Calculated properties

Task: estimate the PET-OMat-S (machine-learned potential) result for AgKC2 (space group P4/mmm) (biaxially strained by -2.25% in the (110) plane).
Answer: lowest optical phonon at the zone centre (negative if imaginary) 65.26 cm⁻¹